- Zn₃Y₃Ge₂ (space group Cmcm): r²SCAN Bader volume averaged over Y sites 17.1 Å3, Bader volume averaged over Zn sites 21.9 Å3, Bader volume averaged over Ge sites 26.9 Å3
- Ni₆AsTe₂ (space group I4mm): r²SCAN imaginary dielectric function ε_2 (interband only) at 0.5 eV 76, imaginary dielectric function ε_2 (interband only) at 0.75 eV 63, imaginary dielectric function ε_2 (interband only) at 1 eV 32, imaginary dielectric function ε_2 (interband only) at 1.25 eV 30, imaginary dielectric function ε_2 (interband only) at 1.5 eV 21, imaginary dielectric function ε_2 (interband only) at 2 eV 13
- rhombohedral KIO₃ (space group R3m): r²SCAN + spin-orbit coupling spin-orbit-induced spin splitting in the valence band 65 meV, α (VB spin splitting) 0.60 eV Å, conduction-band spin splitting Δ_c 100 meV, conduction-band spin-splitting coefficient α 0.96 eV Å
- Nb4ZnGeC2 (space group P-6m2): r²SCAN Bader volume averaged over Nb sites 13.6 Å3, Bader volume averaged over Zn sites 19.2 Å3, Bader volume averaged over Ge sites 19.4 Å3, Bader volume averaged over C sites 11.4 Å3